{"formula": "hexagonal chromic bromide (CrBr₃)", "sg": "#193", "xc": "r2SCAN+U+rVV10", "density [g/cm³]": 4.35, "energy above competing phases [meV/atom]": 37, "lab value": "CrBr3 (R-3): density = 4.63 g/cm³"}
{"formula": "orthorhombic diarsenic pentasulfide (As₂S₅)", "sg": "#43", "xc": "r2SCAN+rVV10", "density [g/cm³]": 2.61, "energy above competing phases [meV/atom]": 267, "cohesive energy [eV/atom]": 2.93}
{"formula": "monoclinic Sc₂Mo", "sg": "#12", "xc": "r2SCAN meta-GGA", "density [g/cm³]": 4.92, "energy above competing phases [meV/atom]": 159, "cohesive energy [eV/atom]": 4.40, "states at Fermi level [per eV per atom]": 0.82}
{"formula": "defect chalcopyrite cobalt thiogallate", "xc": "r2SCAN meta-GGA", "density [g/cm³]": 3.75, "energy above competing phases [meV/atom]": -17, "cohesive energy [eV/atom]": 3.92}
{"formula": "triclinic UH₈C₆O₆", "sg": "#2", "xc": "r2SCAN meta-GGA", "density [g/cm³]": 2.91, "energy above competing phases [meV/atom]": 119, "cohesive energy [eV/atom]": 5.14}
{"formula": "trigonal Rb₃NaRu₂O₈", "sg": "#164", "xc": "r2SCAN meta-GGA", "density [g/cm³]": 4.03, "energy above competing phases [meV/atom]": 2, "cohesive energy [eV/atom]": 4.22}
{"formula": "monoclinic BaCo₂(PO₄)₂·H₂O", "sg": "#5", "xc": "r2SCAN+U", "density [g/cm³]": 4.09, "energy above competing phases [meV/atom]": 6}
{"formula": "orthorhombic Cu₂MgSiSe₂S₂", "sg": "#31", "xc": "r2SCAN meta-GGA", "density [g/cm³]": 4.12, "energy above competing phases [meV/atom]": 27, "cohesive energy [eV/atom]": 3.88}
{"formula": "monoclinic Ti₂W₂C₃", "sg": "#12", "xc": "r2SCAN meta-GGA", "density [g/cm³]": 10.54, "energy above competing phases [meV/atom]": 57, "cohesive energy [eV/atom]": 7.46, "states at Fermi level [per eV per atom]": 0.32}
{"formula": "orthorhombic La₃GaGe₃", "sg": "#44", "xc": "r2SCAN meta-GGA", "density [g/cm³]": 6.54, "energy above competing phases [meV/atom]": 30, "cohesive energy [eV/atom]": 4.63, "states at Fermi level [per eV per atom]": 0.49}
{"formula": "cubic Tl₂TcCl₆", "sg": "#225", "xc": "r2SCAN meta-GGA", "density [g/cm³]": 4.96, "energy above competing phases [meV/atom]": -118, "cohesive energy [eV/atom]": 3.21}
{"formula": "tetragonal KSr₂TaO₅", "sg": "#140", "xc": "r2SCAN meta-GGA", "density [g/cm³]": 5.29, "energy above competing phases [meV/atom]": 153, "cohesive energy [eV/atom]": 5.80}
{"formula": "tetragonal Nb₄N₅", "sg": "#87", "xc": "r2SCAN meta-GGA", "density [g/cm³]": 7.24, "energy above competing phases [meV/atom]": 26, "cohesive energy [eV/atom]": 6.75, "states at Fermi level [per eV per atom]": 0.20}
{"formula": "monoclinic MgBe₂Te₃", "sg": "#9", "xc": "r2SCAN+rVV10", "density [g/cm³]": 4.56, "energy above competing phases [meV/atom]": 44, "cohesive energy [eV/atom]": 3.44}
{"formula": "monoclinic NaAgV₂O₄F₄", "sg": "#13", "xc": "r2SCAN meta-GGA", "density [g/cm³]": 4.19, "energy above competing phases [meV/atom]": -34, "cohesive energy [eV/atom]": 4.90}
{"formula": "rhombohedral lead metagermanate (PbGeO₃)", "sg": "#148", "xc": "r2SCAN meta-GGA", "density [g/cm³]": 6.35, "energy above competing phases [meV/atom]": -20, "cohesive energy [eV/atom]": 4.69, "lab value": "PbGeO3 (phase not stated): density = 6.54 g/cm³ (single crystal)"}
{"formula": "monoclinic MnAs₂Se₄", "sg": "#12", "xc": "r2SCAN+rVV10", "density [g/cm³]": 5.21, "energy above competing phases [meV/atom]": 19, "cohesive energy [eV/atom]": 3.26}
{"formula": "monoclinic Ti₂TaC", "sg": "#12", "xc": "r2SCAN meta-GGA", "density [g/cm³]": 8.41, "energy above competing phases [meV/atom]": 84, "cohesive energy [eV/atom]": 6.72, "states at Fermi level [per eV per atom]": 0.84}
{"formula": "tetragonal Ti₂MnB₂", "sg": "#127", "xc": "r2SCAN meta-GGA", "density [g/cm³]": 5.54, "energy above competing phases [meV/atom]": -21, "cohesive energy [eV/atom]": 5.74, "states at Fermi level [per eV per atom]": 0.26}
{"formula": "spinel magnesium scandium selenide", "sg": "#227", "xc": "r2SCAN meta-GGA", "density [g/cm³]": 4.09, "energy above competing phases [meV/atom]": -6, "cohesive energy [eV/atom]": 4.67}
{"formula": "trigonal Hf₃Zr₅N₈", "sg": "#164", "xc": "r2SCAN meta-GGA", "density [g/cm³]": 9.60, "energy above competing phases [meV/atom]": 0, "cohesive energy [eV/atom]": 7.33, "states at Fermi level [per eV per atom]": 0.07}
{"formula": "trigonal HfIn₄C₄", "sg": "#164", "xc": "r2SCAN meta-GGA", "density [g/cm³]": 8.02, "energy above competing phases [meV/atom]": 798, "cohesive energy [eV/atom]": 4.60, "states at Fermi level [per eV per atom]": 0.10}
{"formula": "orthorhombic DyMoC₂", "sg": "#62", "xc": "DFT (PBEsol)", "density [g/cm³]": 9.28, "energy above competing phases [meV/atom]": 30, "states at Fermi level [per eV per atom]": 0.38}
{"formula": "tetragonal Y₈Ge₅Sb", "sg": "#82", "xc": "r2SCAN meta-GGA", "density [g/cm³]": 5.62, "energy above competing phases [meV/atom]": 19, "cohesive energy [eV/atom]": 4.96, "states at Fermi level [per eV per atom]": 0.58}